First-principles data

With HSE06 ΔSCF on r2SCAN geometries, we obtain for an In atom (neighbours O at 2.08, 2.12, 2.17, 2.17 and 2.18 Å; nearest metal In at 3.24 Å; 2.22 Å from the defect) at an O vacancy (charge +2; the missing O was bonded to 2 In and 1 Ga; nearest metals Ga at 1.9 Å, In at 2.2 Å, In at 2.2 Å, In at 3.4 Å and In at 3.8 Å) in amorphous In-Ga-Zn-O (In:Ga:Zn = 3:1:1) (remark: not checked against measurements; a learned potential made the glass; includes a lasting rearrangement of the glass; without the cell's charged background, about 0.2 eV higher per unit of positive charge) an In 3d BE shift vs. mean In BE of the defect-free film of 0.20 eV.
Calculations on an isolated Ag atom adsorbed on the bare Ta termination of θ-TaN(0001) (unreacted on the surface) with RPBE (remark: the same calculation in r2SCAN+rVV10 missed its lab check) yield an E_bind vs. free atom (> 0 if bound) of 2.59 eV.
Calculations on MoH2(cyclo[CCHCHCHCH])Cp adsorbed on Si-terminated Mo3Si(110) with optB88-vdW//rev-vdW-DF2 (remark: the same calculation in rev-vdW-DF2 missed its lab check) yield a formation energy E_f with respect to solid molybdenum and gaseous CH4 and H2 of 9.32 eV.
Calculations on the 2nd TS of Al-O scission in Al2O3 wet etching (etchant HCl, water solvent, cluster model Al(OH)2(H2O)-OAl(OH)2(H2O)) (3 further explicit waters, etchant at 1 mol/L, its parts already together, a path on which the metal first binds the new group; at this point: Al-O breaks) with B3LYP-D4/C-PCM yield a r(Al–O_leaving) of 2.819 Å and an imaginary-mode frequency νi (magnitude) of 84 cm^-1.
Calculations on the reaction O-H* + Ru(EtCp)(dmpd) → O-Ru(EtCp)* + Hdmpd (Ru(EtCp)(dmpd) = (2,4-dimethylpentadienyl)(ethylcyclopentadienyl)ruthenium) at a full inhibitor layer of (dimethylamino)trimethylsilane (bound by SiMe3(NMe2) + H* → SiC3H9* + C2H7N; 2.8 per nm²), less one molecule per cell, on amorphous SiO2 with 4.1 OH per nm² (1.45 nm² cell) with rev-vdW-DF2//r2SCAN+rVV10 (remark: not checked against measurements; one patch of a glass that a learned potential made; the slab has a lower form) yield an energy change of reaction from isolated reactants to adsorbed products of 0.22 eV and a ΔE, separated reactants → separated products of 1.40 eV.
With harmonic transition-state theory on optB88-vdW//rev-vdW-DF2, we obtain for the reaction Ru(cod)(CO)3* + O* → Ru(CO)3* + cyclo[CH(O)CH2CH2CHCHCH2CH2CH]* on Ru(0001) (cod: 1,5-cyclooctadiene) (remark: the same calculation in rev-vdW-DF2 missed its lab check on barriers; a ligand is bound by another atom than usual; the barrier may be too low, as DFT didn't follow the whole path; a much lower path may exist; only an estimate, as no saddle converged) a 200 °C forward rate constant per site at unit coverages, log10(k/s⁻¹) of -25.1, a 300 °C forward rate constant per site at unit coverages, log10(k/s⁻¹) of -18.3 and a 400 °C forward rate constant per site at unit coverages, log10(k/s⁻¹) of -13.5.
Calculations on a full inhibitor layer of 3-hexyne (bound by hexyne + H* → C6H11*) on hydroxylated m-ZrO2(-111) with 4.5 × 10¹⁴ bridging OH/cm² (surface cell area 1.33 nm², 3.0 molecules nm⁻²) with r2SCAN+rVV10 (remark: this method missed its lab check on layers' densities and losses; sensitive to the site; this layer may not form) yield a mean ΔE_rxn per molecule of -1.95 eV and a reaction energy for returning the most weakly bound molecule to the layer of -2.02 eV.
With HSE06 on r2SCAN geometries, we obtain for an O atom (bonded to 2 In and 1 Ga at 1.83 to 2.07 Å) in a-InGaZnO4 (pristine, quenched model 3) (remark: such values missed their lab check; a learned potential made the glass) a ¹⁷O quadrupole coupling constant (C_Q) of 5.44 MHz.